{"formula": "Sc3Ag3VS8", "sg": "R-3m", "case": "on the lattice of Sc3Ag3VSe8", "xc": "DFT-r2SCAN", "net spin moment [μB/atom]": 0.07}
{"formula": "Fe4ZnGaN2", "sg": "P-6m2", "xc": "LDA+SOC", "net spin moment [μB/atom]": 0.45}
{"formula": "Cu4 Mn1 Zn5", "sg": "P4/mmm", "xc": "rSCAN", "net spin moment [μB/atom]": 0.33}
{"formula": "La1 Mn1 Sb2", "sg": "P4/nmm", "xc": "DFT-r2SCAN", "net spin moment [μB/atom]": 0.00}
{"formula": "N2 Ni1 O1 Sr3", "sg": "P4/mmm", "case": "+1.5% equibiaxial strain in (001), other strain components zero", "xc": "EV93", "net spin moment [μB/atom]": 0.00}
{"formula": "Gd3 O1", "sg": "P6₃22", "xc": "DFT-HSE06", "net spin moment [μB/atom]": 6.00}
{"formula": "Al2 Co3 Cu1", "sg": "P4/mmm", "xc": "PBEsol+SOC", "net spin moment [μB/atom]": 0.17}
{"formula": "FeCoZn", "sg": "P63/mmc", "case": "on the lattice of FeCoSi", "xc": "DFT-r2SCAN", "net spin moment [μB/atom]": 1.31}
{"formula": "WRuNi2Ge2", "sg": "P4mm", "xc": "DFT-PBEsol", "net spin moment [μB/atom]": 0.09}
{"formula": "As1 Cr1 S4", "sg": "C2/m", "case": "initialized in the C2 phase", "xc": "r²SCAN+rVV10", "net spin moment [μB/atom]": 0.50}
{"formula": "Co1 Pt1", "sg": "P-3m1", "xc": "DFT-PBEsol", "net spin moment [μB/atom]": 1.04, "experiment": "Co1 Pt1 (tetragonal, P4/mmm): saturation moment per atom = 1.18 μB"}
{"formula": "F6 Mo1 Ra1", "sg": "R-3m", "case": "(11-20) in-plane biaxial strain of +1%", "xc": "DFT-r2SCAN", "net spin moment [μB/atom]": 0.25}